Simulation summary

DFT-LDA gives rock-salt NaCl (+0.75% isotropic strain within the (110) plane) a calculated energy band gap of 4.92 eV. As measured, unstrained NaCl (NaCl type, Fm-3m) has a band gap of 8.5 eV.
PBEsol+U+SOC gives RuGdNaH6 (F-43m) a highest spin magnetic moment among all atomic sites of 6.845 μB and a largest absolute orbital contribution to an atom's magnetic moment of 0.006 μB.